Calculated properties

According to r2SCAN meta-GGA, CeNiBiH₂ (P6₃/mmc, #194) has a mean Ce Bader volume of 21.0 Å3, a mean Ni Bader volume of 13.9 Å3, a mean Bi Bader volume of 27.6 Å3 and a mean H Bader volume of 6.4 Å3.